1. Ag2Hg2P2Se5S3 (space group No. 1): LDA alloy formation enthalpy from the Pc parent compounds AgHgPS4 and AgHgPSe4 4.152 meV atom⁻¹